Relaxed structures from a DFT study of an O vacancy near the interface of HfO2/SiO2 on Si(001)

They can include metastable forms and reference structures, such as a clean host or a free molecule. Learned potentials proposed many of the starting structures, and made any amorphous part.

A periodic cell (H4Hf33O129Si122, charge +1, net moment 1 μB), relaxed in r2SCAN:
288
Lattice="10.8885 0 0 0 10.8885 0 1.0762 -0.3654 37.9438" pbc="T T T"
O 2.896 2.758 0.115
O 8.395 8.191 0.156
Si 4.07 3.89 0.265
Si 2.068 7.085 0.337
Si 9.553 9.332 0.275
Si 1.64 1.765 0.438
Si 4.154 9.433 0.394
Si 7.278 7.044 0.462
Si 7.551 1.84 0.581
Si 9.237 3.605 0.609
Si 0.309 8.172 1.533
Si 2.881 0.083 1.611
Si 5.715 2.828 1.646
Si 8.54 0.063 1.713
Si 3.077 5.5 1.698
Si 5.689 8.237 1.712
Si 8.363 5.435 1.766
Si 0.153 2.802 1.868
Si 4.322 1.415 2.97
Si 9.84 6.827 2.985
Si 1.588 9.559 2.993
Si 7.086 9.607 3.032
Si 1.615 4.2 3.067
Si 6.98 4.154 3.138
Si 4.4 6.84 3.103
Si 9.834 1.33 3.2
Si 5.68 0.06 4.373
Si 8.394 2.747 4.429
Si 2.977 2.772 4.37
Si 0.263 5.524 4.435
Si 2.97 8.218 4.375
Si 8.454 8.198 4.356
Si 0.306 -0.027 4.487
Si 5.694 5.504 4.52
Si 1.655 1.4 5.78
Si 7.029 1.397 5.771
Si 4.302 4.113 5.791
Si 9.781 4.123 5.768
Si 1.621 6.877 5.774
Si 7.107 6.868 5.794
Si 9.782 9.525 5.788
Si 4.337 9.573 5.755
Si 8.407 0.026 7.104
Si 0.258 2.753 7.124
Si 5.682 2.757 7.131
Si 2.957 5.498 7.126
Si 5.709 8.218 7.13
Si 2.997 0.043 7.152
Si 8.437 5.477 7.156
Si 0.252 8.185 7.156
Si 4.36 1.403 8.517
Si 9.761 1.385 8.47
Si 1.607 4.138 8.483
Si 7.044 4.107 8.492
Si 4.339 6.834 8.486
Si 9.79 6.832 8.531
Si 1.615 9.553 8.494
Si 7.073 9.573 8.496
Si 11.098 0 9.826
Si 8.388 2.727 9.846
Si 2.996 2.804 9.83
Si 5.734 0.044 9.864
Si 5.689 5.467 9.857
Si 11.141 5.462 9.878
Si 2.991 8.199 9.853
Si 8.41 8.201 9.87
Si 1.605 1.399 11.07
Si 9.726 4.102 11.189
Si 1.625 6.837 11.216
Si 7.03 6.839 11.217
Si 4.394 9.552 11.196
Si 7.067 1.375 11.283
Si 4.356 4.122 11.268
Si 9.746 9.555 11.266
Si 3.005 0.1 12.402
Si 11.099 2.67 12.43
Si 3 5.525 12.605
Si 8.381 5.481 12.566
Si 5.717 8.194 12.633
Si 11.146 8.187 12.579
Si 8.365 -0.025 12.696
Si 5.712 2.741 12.653
Si 1.564 4.051 13.715
Si 1.706 9.618 13.747
Si 4.318 1.322 13.934
Si 9.825 1.337 13.925
Si 9.768 6.827 13.937
Si 7.053 4.138 14.012
Si 4.29 6.924 14.051
Si 7.035 9.496 14.159
Si 2.654 2.517 15.064
Si 10.971 5.191 15.078
Si 0.591 0.189 15.166
Si 8.762 2.987 15.172
Si 3.312 8.776 15.222
Si 5.125 10.409 15.249
Si 5.887 5.765 15.31
Si 8.264 7.852 15.458
O 1.602 1.392 15.627
O 9.877 4.092 15.696
O 7.084 6.772 15.783
H 0.87 5.816 16.166
O 3.084 3.329 16.412
O 8.177 2.21 16.491
O 11.224 10.245 16.569
H 5.396 -0.047 16.652
O 5.161 5.374 16.724
O 2.513 8.638 16.689
O 8.931 8.102 16.956
Si 1.304 9.346 17.527
Si 2.6 3.374 17.949
Si 7.87 2.692 17.996
O 6.464 3.494 17.965
O 10.04 5.903 17.991
O 1.072 3.959 18.074
Si 5.317 4.62 18.127
Si 9.806 7.496 18.183
O 11.243 8.236 18.234
O 9.222 3.458 18.512
O 2.689 1.893 18.574
O 3.825 4.208 18.647
Si 10.505 4.478 18.626
O 1.985 10.239 18.701
O 7.518 1.432 18.925
O 5.94 5.547 19.313
Si 2.077 0.747 19.509
O 9.019 7.714 19.627
O 0.571 1.257 19.888
O 6.689 10.026 19.963
Si 7.558 0.502 20.222
O 10.728 4.718 20.209
O 9.143 0.196 20.468
Si 6.374 5.144 20.814
O 2.931 0.574 20.873
Si 10.406 0.991 21.052
O 7.823 4.508 21.118
Si 9.206 7.949 21.217
Hf 6.006 8.757 21.275
O 5.298 4.101 21.478
O 6.352 6.61 21.539
O 7.076 1.19 21.6
O 10.371 8.908 21.608
O 3.279 5.705 21.723
Hf 9.726 4.422 21.803
O 10.035 2.371 21.908
O 4.168 8.188 21.97
O 7.849 8.517 22.039
O 9.333 6.541 22.082
O 2.832 3.124 22.215
Si 3.913 4.312 22.245
O 1.566 7.644 22.19
O 11.072 0.244 22.337
Si 3.027 7.128 22.42
O 5.405 10.237 22.53
Hf 3.125 0.998 22.78
O 11.301 4.785 23.132
Hf 0.695 9.193 23.13
Hf 7.582 6.578 23.311
O 2.584 9.925 23.297
Hf 6.565 0.83 23.473
O 4.898 1.94 23.523
O 1.57 1.77 23.762
Hf 10.417 1.486 23.945
O 3.874 4.523 23.918
O 8.867 4.805 23.942
O 6.477 4.984 23.916
O 8.393 1.94 23.993
O 3.362 7.126 24.093
O 5.897 7.56 24.097
Hf 4.458 9.148 24.093
Hf 1.836 3.786 24.165
Hf 10.461 5.976 24.697
O 11.45 7.79 24.671
O 10.534 10.533 24.724
O 8.739 7.363 24.779
O 6.224 10.129 24.836
O 3.73 0.36 25.034
Hf 7.522 3.557 25.014
Hf 5.033 5.914 25.048
O 10.954 3.058 25.244
O 6.547 1.664 25.516
O 1.419 5.453 25.457
Hf 4.513 2.224 25.656
O 2.674 2.984 25.913
O 5.603 4.01 26.024
Hf 2.134 7.319 26.035
O 3.617 8.798 25.954
O 6.632 6.363 26.493
O 9.82 5.932 26.596
O 8.478 9.62 26.64
Hf 6.753 -0.222 26.709
O 3.852 6.121 26.663
O 1.361 0.738 26.792
Hf 8.398 7.452 26.769
Hf 10.436 10.35 26.781
O 7.987 3.756 26.921
O 1.235 9.105 26.858
Hf 2.987 10.5 26.853
O 9.821 1.391 26.986
Hf 0.872 2.667 27.12
O 4.604 1.011 27.352
O 5.906 9.13 27.621
Hf 6.56 4.876 27.921
O 10.02 7.89 27.997
O 1.867 6.855 28.06
O 7.171 1.121 28.192
O 10.346 3.862 28.22
O 2.163 3.761 28.29
Hf 8.83 2.434 28.377
Hf 3.297 5.355 28.502
O 4.85 3.874 28.569
O 8.091 6.135 28.577
Hf 10.019 5.822 28.79
O 2.689 9.844 28.805
O 10.54 10.303 28.858
Hf 0.837 8.515 28.965
Hf 5.506 1.897 29.226
O 11.692 1.838 29.335
O 7.247 3.407 29.37
Hf 5.768 8.726 29.523
O 5.48 6.384 29.637
O 3.583 1.619 29.842
O 5.317 -0.172 29.899
O 11.055 6.978 30.141
O 7.622 8.839 30.095
Hf 2.171 2.991 30.24
O 9.183 1.879 30.288
O 2.621 5.133 30.317
Hf 3.368 10.507 30.517
Hf 10.785 0.461 30.57
O 4.138 8.617 30.726
O 9.469 4.677 30.764
O 0.931 9.429 30.861
O 5.764 2.513 31.231
Si 5.788 6.105 31.28
Hf 7.858 3.227 31.381
O 1.823 0.941 31.636
O 6.817 4.959 31.624
O 0.928 3.718 31.733
Si 7.722 8.531 31.694
O 6.328 7.591 31.888
O 3.419 3.463 32.005
Si 10.464 4.565 32.027
O 9.078 7.832 32.088
O 9.719 -0.018 32.198
O 4.415 6.074 32.161
Hf 11.08 7.97 32.156
O 2.214 7.336 32.326
Hf 2.381 5.274 32.404
Si 4.733 2.676 32.499
O 7.325 9.87 32.509
O 7.733 1.684 32.605
O 11.127 5.894 32.647
O 3.116 9.91 32.664
Hf 3.958 8.037 32.801
O 4.146 1.197 32.863
Si 8.305 0.222 32.961
Si 2.659 0.536 33.02
O 9.64 3.674 33.134
O 5.375 3.382 33.811
O 11.175 8.923 33.884
O 2.571 5.252 34.348
O 1.886 0.759 34.373
O 8.291 0.153 34.584
O 3.717 7.558 34.693
Si 10.008 3.476 34.786
O 11.518 2.871 35.045
O 3.473 2.556 35.316
O 8.762 2.617 35.311
O 9.498 7.551 35.305
Si 5.096 2.857 35.352
O 9.899 4.963 35.391
Si 2.648 6.504 35.375
Si 10.941 8.308 35.357
O 6.196 1.639 35.481
Si 1.956 1.962 35.479
Si 8.741 6.136 35.486
Si 7.804 1.324 35.592
O 1.214 7.213 35.577
O 5.434 3.859 36.592
O 10.972 9.329 36.637
O 1.875 1.292 36.942
O 2.969 5.928 36.854
O 7.962 6.068 36.92
O 8.143 0.844 37.079
H 5.876 9.65 37.13
H 10.824 3.619 37.221
O 4.146 7.937 37.842

A periodic cell (H4Hf33O129Si122), relaxed in r2SCAN:
288
Lattice="10.8885 0 0 0 10.8885 0 1.0762 -0.3654 37.9438" pbc="T T T"
O 2.885 2.763 0.131
O 8.37 8.203 0.187
Si 4.062 3.894 0.262
Si 2.05 7.083 0.34
Si 9.535 9.326 0.258
Si 1.625 1.77 0.43
Si 7.255 7.023 0.351
Si 4.144 9.427 0.393
Si 7.546 1.843 0.569
Si 9.226 3.613 0.593
Si 0.289 8.172 1.528
Si 2.869 0.083 1.602
Si 5.708 2.828 1.64
Si 8.532 0.064 1.703
Si 8.334 5.447 1.725
Si 3.068 5.502 1.698
Si 5.695 8.216 1.677
Si 0.136 2.805 1.859
Si 4.311 1.415 2.96
Si 9.815 6.819 2.965
Si 1.575 9.558 2.983
Si 7.07 9.601 3.008
Si 1.602 4.2 3.059
Si 6.976 4.162 3.12
Si 4.396 6.85 3.089
Si 9.819 1.333 3.191
Si 8.44 8.197 4.338
Si 5.672 0.056 4.358
Si 2.967 2.773 4.361
Si 8.381 2.752 4.419
Si 0.246 5.527 4.422
Si 2.961 8.219 4.365
Si 0.294 -0.025 4.478
Si 5.684 5.505 4.506
Si 4.327 9.574 5.745
Si 1.644 1.401 5.772
Si 7.018 1.396 5.76
Si 4.294 4.115 5.781
Si 9.771 4.124 5.76
Si 1.609 6.877 5.762
Si 7.096 6.869 5.783
Si 9.769 9.523 5.776
Si 2.988 0.044 7.144
Si 8.397 0.025 7.094
Si 0.248 2.754 7.117
Si 5.672 2.757 7.122
Si 2.947 5.499 7.117
Si 8.427 5.479 7.148
Si 0.242 8.186 7.147
Si 5.699 8.218 7.122
Si 4.351 1.404 8.511
Si 9.752 1.384 8.463
Si 1.599 4.139 8.477
Si 7.035 4.108 8.485
Si 4.33 6.834 8.479
Si 9.781 6.832 8.524
Si 1.606 9.553 8.487
Si 7.064 9.573 8.49
Si 11.09 0 9.82
Si 8.381 2.727 9.841
Si 2.988 2.805 9.826
Si 2.983 8.199 9.848
Si 5.726 0.045 9.86
Si 5.681 5.467 9.852
Si 11.132 5.463 9.874
Si 8.402 8.2 9.867
Si 1.597 1.399 11.067
Si 9.719 4.102 11.188
Si 1.618 6.837 11.213
Si 7.023 6.837 11.215
Si 4.386 9.553 11.193
Si 7.06 1.376 11.28
Si 4.349 4.123 11.265
Si 9.739 9.555 11.261
Si 2.997 0.1 12.4
Si 11.095 2.672 12.43
Si 2.994 5.527 12.604
Si 8.372 5.479 12.567
Si 5.711 8.194 12.632
Si 11.139 8.188 12.577
Si 8.36 -0.024 12.694
Si 5.706 2.743 12.652
Si 1.561 4.052 13.718
Si 1.7 9.618 13.748
Si 4.311 1.323 13.931
Si 9.82 1.337 13.925
Si 9.763 6.826 13.935
Si 7.046 4.135 14.02
Si 4.285 6.925 14.053
Si 7.032 9.495 14.158
Si 2.651 2.519 15.068
Si 10.966 5.191 15.079
Si 0.587 0.19 15.168
Si 8.759 2.982 15.179
Si 3.308 8.78 15.223
Si 5.122 10.411 15.245
Si 5.881 5.767 15.316
Si 8.264 7.852 15.461
O 1.597 1.394 15.627
O 9.872 4.092 15.696
O 7.082 6.774 15.783
H 0.862 5.817 16.168
O 3.084 3.324 16.419
O 8.19 2.199 16.503
H 5.392 -0.044 16.648
O 11.223 10.251 16.574
O 5.157 5.387 16.734
O 2.514 8.649 16.694
O 8.933 8.097 16.958
Si 1.304 9.355 17.535
O 6.474 3.503 17.942
Si 7.876 2.695 18.004
Si 2.604 3.372 17.959
O 10.049 5.905 18.003
O 1.078 3.962 18.083
Si 5.325 4.623 18.133
Si 9.808 7.498 18.191
O 11.245 8.241 18.235
O 9.228 3.463 18.515
O 2.691 1.893 18.588
Si 10.512 4.481 18.642
O 3.834 4.205 18.651
O 1.983 10.247 18.709
O 7.507 1.45 18.946
O 5.954 5.54 19.321
Si 2.083 0.748 19.531
O 9.023 7.724 19.631
O 0.58 1.261 19.912
O 6.695 10.034 19.977
Si 7.561 0.512 20.241
O 10.735 4.717 20.222
O 9.149 0.213 20.471
Si 6.392 5.147 20.827
O 2.942 0.571 20.889
Si 10.41 0.999 21.076
O 7.838 4.504 21.121
Si 9.215 7.957 21.224
Hf 6.017 8.764 21.296
O 5.308 4.109 21.485
O 6.375 6.618 21.541
O 7.084 1.193 21.621
O 10.388 8.91 21.605
O 3.288 5.709 21.722
Hf 9.738 4.428 21.828
O 10.046 2.38 21.927
O 4.176 8.191 21.963
O 9.336 6.546 22.082
O 7.865 8.531 22.052
O 2.848 3.123 22.224
O 1.576 7.647 22.194
Si 3.92 4.317 22.253
O 11.062 0.243 22.359
Si 3.037 7.132 22.423
O 5.41 10.244 22.546
Hf 3.141 1.001 22.804
Hf 0.7 9.19 23.144
O 11.316 4.794 23.15
Hf 7.599 6.59 23.329
O 2.587 9.924 23.303
Hf 6.577 0.83 23.5
O 4.914 1.946 23.543
O 1.579 1.773 23.768
O 3.88 4.537 23.92
O 6.495 4.99 23.909
Hf 10.429 1.486 23.98
O 8.406 1.941 24.004
O 8.883 4.81 23.951
O 3.375 7.134 24.093
O 5.909 7.569 24.095
Hf 4.463 9.153 24.108
Hf 1.848 3.788 24.186
Hf 10.469 5.972 24.734
O 11.464 7.781 24.68
O 10.548 10.528 24.74
O 8.752 7.366 24.799
O 6.23 10.129 24.854
O 3.735 0.357 25.029
Hf 7.53 3.558 25.024
Hf 5.051 5.913 25.049
O 10.972 3.065 25.262
O 6.564 1.659 25.532
O 1.429 5.452 25.484
Hf 4.53 2.213 25.683
O 2.695 2.98 25.922
O 5.618 4.004 26.008
O 3.635 8.797 25.966
Hf 2.158 7.315 26.05
O 6.651 6.343 26.485
O 9.814 5.929 26.622
Hf 6.756 -0.235 26.738
O 3.866 6.101 26.653
O 8.491 9.62 26.651
O 1.372 0.745 26.794
Hf 8.398 7.457 26.798
Hf 10.445 10.354 26.804
O 8.001 3.75 26.927
O 1.242 9.103 26.862
Hf 2.986 10.497 26.865
O 9.829 1.394 26.987
Hf 0.896 2.68 27.155
O 4.622 0.977 27.354
O 5.939 9.094 27.634
Hf 6.572 4.86 27.929
O 10.028 7.882 28.02
O 1.952 6.897 28.08
O 7.185 1.112 28.207
O 10.353 3.865 28.233
O 2.189 3.79 28.299
Hf 8.845 2.428 28.397
O 4.869 3.83 28.542
Hf 3.359 5.39 28.539
O 8.067 6.154 28.601
Hf 10.002 5.814 28.834
O 2.693 9.856 28.81
O 10.555 10.307 28.869
Hf 0.852 8.504 28.98
Hf 5.522 1.897 29.245
O 11.709 1.842 29.323
O 7.269 3.4 29.378
O 5.39 6.32 29.582
Hf 5.785 8.744 29.555
O 3.592 1.617 29.845
O 5.321 -0.176 29.903
O 7.663 8.926 30.045
O 11.106 6.945 30.128
Hf 2.186 3.002 30.237
O 9.209 1.888 30.305
O 2.651 5.133 30.331
Hf 3.367 10.504 30.531
Hf 10.798 0.462 30.586
O 4.136 8.621 30.738
O 9.474 4.696 30.757
O 0.946 9.422 30.867
O 5.767 2.505 31.234
Si 5.767 6.087 31.234
Hf 7.876 3.228 31.42
O 1.821 0.937 31.638
O 6.789 4.937 31.551
Si 7.764 8.53 31.628
O 0.928 3.724 31.714
O 6.358 7.592 31.706
O 3.42 3.457 32.008
Si 10.461 4.567 32.031
O 9.119 7.819 31.979
O 9.721 -0.033 32.197
O 4.433 6.091 32.168
Hf 11.096 7.969 32.184
O 2.225 7.329 32.331
Hf 2.38 5.268 32.417
Si 4.734 2.667 32.499
O 7.344 9.823 32.502
O 7.717 1.643 32.585
O 11.143 5.887 32.647
O 3.106 9.905 32.675
Hf 3.954 8.033 32.827
O 4.144 1.185 32.85
Si 8.301 0.192 32.963
Si 2.654 0.534 33.028
O 9.629 3.643 33.097
O 5.375 3.374 33.804
O 11.163 8.901 33.897
O 1.881 0.768 34.375
O 2.586 5.252 34.352
O 8.263 0.129 34.582
O 3.692 7.567 34.708
Si 9.985 3.524 34.794
O 11.513 2.89 35.031
Si 8.498 6.131 35.229
O 3.471 2.559 35.31
O 8.778 2.583 35.285
Si 5.096 2.862 35.349
O 9.45 7.533 35.308
O 9.853 4.989 35.371
Si 2.624 6.504 35.386
Si 10.87 8.253 35.365
O 6.193 1.641 35.481
Si 1.94 1.987 35.47
Si 7.804 1.32 35.581
O 1.194 7.2 35.58
O 5.419 3.857 36.596
O 10.96 9.311 36.63
O 1.865 1.313 36.936
O 2.956 5.922 36.862
O 7.912 6.074 36.855
O 8.13 0.84 37.075
H 5.851 9.652 37.125
H 10.812 3.633 37.206
O 4.121 7.941 37.85

A periodic cell (H4Hf33O129Si122, charge +2), relaxed in r2SCAN:
288
Lattice="10.8885 0 0 0 10.8885 0 1.0762 -0.3654 37.9438" pbc="T T T"
O 2.966 2.64 0.18
Si 9.607 9.115 0.238
Si 4.126 3.782 0.305
Si 2.117 6.966 0.311
Si 4.21 9.328 0.423
Si 1.731 1.618 0.487
Si 7.186 6.8 0.624
Si 7.564 1.658 0.658
Si 9.258 3.391 0.757
Si 0.355 8.02 1.542
Si 5.742 2.684 1.704
Si 3.09 5.374 1.703
Si 8.527 10.701 1.715
Si 2.935 10.834 1.667
Si 5.718 8.162 1.797
Si 0.215 2.609 1.936
Si 8.373 5.239 1.873
Si 4.347 1.288 3.026
Si 9.852 6.703 3.012
Si 1.615 9.419 3.018
Si 1.644 4.066 3.096
Si 4.418 6.692 3.125
Si 7.118 9.468 3.138
Si 9.862 1.109 3.201
Si 6.982 3.974 3.228
Si 2.998 2.648 4.409
Si 8.43 2.557 4.449
Si 8.485 8.05 4.421
Si 2.994 8.077 4.397
Si 5.694 10.828 4.432
Si 0.282 5.386 4.453
Si 0.333 10.698 4.528
Si 5.704 5.366 4.563
Si 1.667 1.271 5.802
Si 7.056 1.259 5.82
Si 4.312 3.984 5.833
Si 9.799 3.974 5.776
Si 1.636 6.743 5.794
Si 7.117 6.728 5.834
Si 4.347 9.439 5.785
Si 9.809 9.385 5.839
Si 0.276 2.625 7.145
Si 8.43 10.78 7.142
Si 5.702 2.634 7.158
Si 8.455 5.332 7.171
Si 2.967 5.372 7.155
Si 0.277 8.047 7.189
Si 5.723 8.092 7.158
Si 3.01 10.808 7.173
Si 4.372 1.284 8.532
Si 9.776 1.267 8.494
Si 1.615 4.017 8.505
Si 7.056 3.986 8.515
Si 4.348 6.715 8.507
Si 9.801 6.699 8.545
Si 1.628 9.434 8.514
Si 7.084 9.45 8.522
Si 3.01 2.688 9.844
Si 11.113 10.772 9.842
Si 5.747 -0.066 9.876
Si 8.399 2.611 9.863
Si 11.15 5.343 9.896
Si 5.702 5.352 9.871
Si 3.004 8.089 9.867
Si 8.425 8.078 9.883
Si 1.615 1.288 11.08
Si 9.728 3.994 11.201
Si 1.631 6.732 11.221
Si 7.037 6.731 11.225
Si 4.399 9.453 11.2
Si 7.074 1.269 11.294
Si 4.367 4.013 11.278
Si 9.756 9.444 11.273
Si 3.017 -0.001 12.413
Si 11.103 2.564 12.426
Si 3.011 5.427 12.601
Si 8.386 5.38 12.573
Si 5.722 8.103 12.623
Si 11.157 8.084 12.586
Si 5.724 2.64 12.663
Si 8.374 10.759 12.697
Si 1.565 3.957 13.694
Si 1.708 9.525 13.753
Si 4.326 1.228 13.942
Si 9.824 1.243 13.923
Si 9.771 6.733 13.936
Si 7.05 4.052 14.019
Si 4.285 6.851 14.03
Si 7.031 9.403 14.149
Si 2.654 2.435 15.046
Si 10.984 5.101 15.065
Si 0.592 0.107 15.161
Si 8.769 2.904 15.16
Si 3.314 8.695 15.232
Si 5.875 5.702 15.285
Si 5.133 10.317 15.255
Si 8.258 7.771 15.44
O 1.607 1.309 15.613
O 9.896 3.998 15.683
O 7.089 6.681 15.777
H 0.901 5.724 16.14
O 3.065 3.282 16.376
O 8.18 2.138 16.482
O 11.223 10.171 16.563
H 5.419 -0.146 16.656
O 5.076 5.367 16.673
O 2.523 8.576 16.704
O 8.924 8.07 16.924
Si 1.302 9.28 17.529
Si 2.576 3.325 17.912
O 6.469 3.546 17.85
O 10.014 5.854 17.906
Si 7.836 2.689 17.954
O 1.049 3.909 18.049
Si 5.273 4.608 18.068
Si 9.794 7.443 18.143
O 11.239 8.165 18.221
O 2.665 1.835 18.515
O 9.194 3.426 18.5
O 3.803 4.153 18.612
Si 10.481 4.447 18.575
O 1.955 10.187 18.709
O 7.393 1.478 18.902
O 5.872 5.552 19.251
Si 2.037 0.72 19.474
O 9.003 7.65 19.584
O 11.42 1.253 19.825
O 6.623 10.05 19.901
Si 7.495 0.519 20.169
O 10.685 4.744 20.151
O 9.088 0.217 20.358
O 2.879 0.592 20.848
Si 6.28 5.185 20.761
Si 10.338 1.013 20.967
O 7.742 4.599 21.094
Si 9.181 7.957 21.16
Hf 5.939 8.797 21.22
O 5.232 4.129 21.442
O 6.231 6.65 21.48
O 10.325 8.953 21.52
O 7.054 1.203 21.561
Hf 9.651 4.43 21.718
O 3.228 5.744 21.701
O 9.945 2.392 21.812
O 4.09 8.245 21.913
O 7.798 8.507 21.94
O 9.341 6.577 22.079
O 2.765 3.174 22.181
Si 3.858 4.351 22.226
O 1.494 7.67 22.161
O 10.985 0.288 22.275
Si 2.965 7.175 22.375
O 5.37 10.275 22.479
Hf 3.064 1.055 22.744
O 11.215 4.779 23.03
Hf 11.531 9.271 23.049
Hf 7.498 6.596 23.211
O 2.533 9.977 23.251
Hf 6.504 0.894 23.425
O 4.838 2 23.453
O 1.49 1.812 23.7
Hf 10.339 1.536 23.877
O 3.816 4.554 23.902
O 8.786 4.86 23.869
O 6.389 5.038 23.9
O 8.328 2.009 23.951
O 3.3 7.181 24.047
O 5.831 7.606 24.034
Hf 4.406 9.195 24.033
Hf 1.751 3.833 24.104
Hf 10.404 6.098 24.473
O 8.64 7.453 24.644
O 11.371 7.919 24.605
O 10.476 10.599 24.68
O 6.133 10.213 24.796
O 3.651 0.459 24.987
Hf 7.46 3.635 24.982
Hf 4.962 5.989 25.034
O 10.882 3.082 25.194
O 1.335 5.55 25.281
O 6.468 1.765 25.454
Hf 4.439 2.337 25.584
O 2.581 3.061 25.863
Hf 2.036 7.397 25.942
O 3.569 8.862 25.889
O 5.525 4.111 26.039
O 9.809 6.062 26.391
O 6.545 6.5 26.473
O 8.37 9.731 26.534
O 3.723 6.235 26.632
Hf 8.339 7.569 26.625
Hf 6.668 -0.096 26.656
Hf 10.36 10.349 26.722
O 1.305 0.773 26.776
O 1.248 9.186 26.809
Hf 2.964 10.573 26.794
O 7.935 3.884 26.873
O 9.761 1.426 26.984
Hf 0.792 2.676 27.058
O 4.531 1.151 27.301
O 5.83 9.278 27.602
O 10.013 8.136 27.724
Hf 6.551 5.048 27.933
O 1.521 6.754 27.907
O 7.085 1.258 28.127
O 2.11 3.715 28.245
O 10.304 3.975 28.174
Hf 8.761 2.534 28.314
Hf 3.138 5.332 28.379
Hf 10.194 6.001 28.442
O 8.217 6.243 28.429
O 4.794 4.09 28.596
O 2.686 9.875 28.76
O 10.509 10.376 28.814
Hf 11.698 8.669 28.896
Hf 5.431 2.006 29.19
O 11.599 1.943 29.343
O 7.189 3.535 29.318
Hf 5.779 8.868 29.507
O 5.687 6.614 29.658
O 3.504 1.726 29.799
O 5.259 -0.019 29.861
O 10.907 7.17 30.024
O 9.062 1.884 30.191
O 2.461 5.23 30.218
O 7.586 9.053 30.186
Hf 2.082 3.067 30.267
Hf 3.311 -0.279 30.478
Hf 10.714 0.554 30.515
O 4.168 8.757 30.721
O 0.95 9.548 30.799
O 5.739 2.533 31.219
O 9.401 4.533 31.166
Hf 7.788 3.315 31.307
Si 5.841 6.273 31.294
O 1.778 1.06 31.611
O 6.758 5.044 31.646
Si 7.697 8.726 31.78
O 3.476 3.633 31.909
O 0.964 3.783 31.871
O 6.341 7.736 32.016
O 4.398 6.235 32.061
O 9.062 8.013 32.129
Hf 11.053 8.057 32.057
O 9.751 0.101 32.191
Si 10.503 4.587 32.312
Hf 2.405 5.417 32.323
O 2.219 7.481 32.273
Si 4.718 2.79 32.479
O 11.17 6.036 32.59
O 3.092 10.038 32.637
O 7.349 10.074 32.616
O 7.868 1.905 32.683
Hf 3.962 8.175 32.771
O 4.076 1.346 32.864
Si 8.387 0.41 33.002
Si 2.608 0.658 32.995
O 9.948 3.928 33.669
O 5.365 3.45 33.82
O 11.19 9.028 33.819
O 2.582 5.322 34.275
O 1.852 0.872 34.365
O 8.531 0.364 34.615
O 3.762 7.617 34.664
Si 10.244 3.632 35.237
O 9.574 7.529 35.23
Si 2.698 6.55 35.317
Si 11.003 8.383 35.257
O 3.607 2.479 35.409
Si 5.198 2.88 35.36
O 11.73 2.972 35.42
O 6.382 1.75 35.456
O 1.277 7.306 35.539
Si 2.089 1.925 35.592
Si 7.978 1.449 35.676
O 8.954 2.762 35.683
O 10.196 5.084 35.995
Si 9.354 6.402 36.331
O 10.929 9.276 36.641
O 5.483 3.832 36.66
O 2.98 5.915 36.787
O 2.033 1.088 36.975
O 7.908 6.021 36.974
O 8.165 0.77 37.121
H 5.948 9.542 37.169
H 10.903 3.374 37.403
O 9.698 7.289 37.828
O 4.218 7.818 37.883
